Computed values

* corundum (alumina), cobalt dopant on an aluminum site, charge-neutral: DFT-r2SCAN interatomic separation r(Co-O) for the 3 O atoms closest to Co 1.92 angstrom, force constant k of the Co–O stretch (3 nearest O atoms) 8.0 eV/Å², d(Co–O) for the 4th–6th nearest O atoms 1.93 angstrom, Co–O stretching force constant for the 4th to 6th nearest O atoms 6.8 eV/Å²
* ZnInGaO4 (indium gallium zinc oxide) in R3m, cobalt dopant on a gallium site, ordered supercell, q = 0, 2 unpaired spins: DFT-PBEsol dNN(Co–O) 1.86 angstrom, spring constant for stretching between cobalt and the closest oxygen atom 6.5 eV/Å², cobalt–oxygen separation for the 2nd through 4th closest neighboring oxygen atoms 1.91 angstrom, Co–O stretching force constant for the 2nd to 4th nearest O atoms 6.2 eV/Å², Co–O distance (5th nearest O atom) 1.94 angstrom, spring constant along the line from cobalt to the 5th closest oxygen atom 5.5 eV/Å²